Calculated properties

| formula | space group | system | method | remark | result |
|---|---|---|---|---|---|
| ZrTiCu₂ | Cm | +0.5% strain applied along the [001] axis | MACE-MPA-0 (machine-learned potential) | - | E(ε) − E(0) 0.048 meV/atom; σ_uniaxial (tensile > 0) 0.214 GPa |
| TiMo₆ | Fmmm | -1.6% equibiaxial strain in (010) | SevenNet-l3i5 (machine-learned potential) | - | E(ε) − E(0) 5.687 meV/atom; mean biaxial stress (tension positive) -3.715 GPa |
| SnSiGe₂ | P4̄m2 | +1.5% equibiaxial strain in (100) | SevenNet-l3i5 (machine-learned potential) | - | E(ε) − E(0) 3.502 meV/atom; mean biaxial stress (tension positive) 1.469 GPa |
| CuPt-ordered In₂SbAs | - | -1.2% equibiaxial strain in (0001) | PET-OMat-S (machine-learned potential) | - | E(ε) − E(0) 2.591 meV/atom; mean biaxial stress (tension positive) -1.061 GPa |
| Sb₃AsSe₃ | R3m | +1.2% strain applied along the [11̄00] axis | r2SCAN+rVV10 | - | E(ε) − E(0) 0.268 meV/atom; σ_uniaxial (tensile > 0) 0.248 GPa |
| In₅Ga₂P₄As₃ | R3m | +2% equibiaxial strain in (112̄0) | DFT (PBE) | - | E(ε) − E(0) 7.129 meV/atom; mean biaxial stress (tension positive) 2.196 GPa |
| Ge₅Sn₃ | P3m1 | -1.2% strain applied along the [0001] axis | DFT (PBE) | doubtful | E(ε) − E(0) 1.305 meV/atom |
| Al₃FeCo₂Ni₂ | I4mm | -0.8% strain applied along the [100] axis | MACE-MPA-0 (machine-learned potential) | - | E(ε) − E(0) 0.470 meV/atom; σ_uniaxial (tensile > 0) -1.567 GPa |